Simulation summary

Task: estimate the rev-vdW-DF2 result for an antiparallel bilayer of boron phosphide on MoS2 in AbA Cb stacking (sites lettered from the bottom, anions in capitals, strained to a common lattice) (remark: not checked against measurements; sensitive to the choice of valence shells).
Answer: energy relative to AbA Ba stacking -28.56 meV per unit cell and interlayer spacing between the facing atomic planes 3.258 Å

Q: What does RPA@PBEsol on r2SCAN+rVV10 geometries give for an antiparallel bilayer of boron phosphide on WS2 in AbA Cb stacking (sites lettered from the bottom, anions in capitals, strained to a common lattice) (remark: not checked against measurements; sensitive to the layer spacing, which this method didn't relax)?
A: The energy relative to AbA Ba stacking is -22.66 meV per unit cell.